Crystal	Space group	Theory	Result
hexagonal Ta4Fe3	P6/mmm, No. 191	r²SCAN	density ρ 14.12 g/cm³; energy above the convex hull of competing phases 17 meV atom⁻¹; atomisation energy per atom 6.61 eV/atom; density of states at the Fermi level 0.72 per eV per atom
tetragonal Cu2InAlS4	I-4, No. 82	r²SCAN	density ρ 4.18 g/cm³; energy above the convex hull of competing phases 5 meV atom⁻¹; atomisation energy per atom 4.00 eV/atom